## Ag7Al intermetallic (P4/mmm, #123), neutral aluminum monovacancy (VAl), 32-atom cell
HISS results
density of states within about 0.4 eV of the Fermi level: 0.243 states/eV per atom

## Sc4RhPd2Ga intermetallic (R-3m, #166)
HSEsol results
density of states within about 0.4 eV of the Fermi level: 0.423 states/eV per atom

## Mg4YAg intermetallic (Pmma, #51)
OFR2 results
density of states within about 0.4 eV of the Fermi level: 0.500 states/eV per atom

## zirconium bismuth antimonide Zr6BiSb (Pm-3, #200), arsenic substituting for bismuth (AsBi), 1 in 4
r²SCAN-L results
density of states within about 0.4 eV of the Fermi level: 1.278 states/eV per atom

## barium calcium lanthanum nitride BaCaLaN2 (P2/m, #10)
LDA results
density of states within about 0.4 eV of the Fermi level: 0.323 states/eV per atom

## YCrPt6 intermetallic (P4/mmm, #123), gold substituting for platinum (AuPt) (next to 8 Pt and 4 Y), 1 in 24
GGA-PBEsol results
density of states within about 0.4 eV of the Fermi level: 0.913 states/eV per atom
spin polarisation near the Fermi level: 47.75 %
net spin moment of the cell: 9.105 μB
largest spin moment on one atom: 2.616 μB

## La6BiAs3Te2 (P-1, #2), neutral arsenic monovacancy (VAs) (site 1 of 2), 36-atom cell
r²SCAN results
density of states within about 0.4 eV of the Fermi level: 0.441 states/eV per atom

## titanium palladium germanide TiPdGe (P-62m, #189), antimony substituting for palladium (SbPd), 1 in 9
HSE12s results
density of states within about 0.4 eV of the Fermi level: 0.486 states/eV per atom

## Zr5RuSb3 (P63/mcm), neutral Sb vacancy, 36-atom cell
TASK results
density of states within about 0.4 eV of the Fermi level: 0.667 states/eV per atom

## A15 Mo3Ge, cobalt substituting for germanium (CoGe), 12.5% Co
HSE06 results
density of states within about 0.4 eV of the Fermi level: 0.426 states/eV per atom

## NbMoSSe3 (Pmm2, #25)
MS0 results
density of states within about 0.4 eV of the Fermi level: 0.445 states/eV per atom

## Ti8C3N4 (C2/m, #12)
LDA results
density of states within about 0.4 eV of the Fermi level: 0.348 states/eV per atom

## L12 MnPt3, iron substituting for manganese (FeMn), 1 in 8
GGA-PBEsol results
remark: doubtful
density of states within about 0.4 eV of the Fermi level: 0.796 states/eV per atom

## SnSiCo6Ge4 (P6/mmm)
MS-PBEl results
remark: doubtful
density of states within about 0.4 eV of the Fermi level: 0.392 states/eV per atom

## Ta7Ir intermetallic (Pm-3, #200)
r²SCAN results
density of states within about 0.4 eV of the Fermi level: 0.804 states/eV per atom

## iron tantalum sulfide FeTa2S6 (C2/m, #12), neutral tantalum monovacancy (VTa), 27-atom cell
LDA results
density of states within about 0.4 eV of the Fermi level: 0.391 states/eV per atom
spin polarisation near the Fermi level: -40.06 %
net spin moment of the cell: 6.661 μB
largest spin moment on one atom: 2.093 μB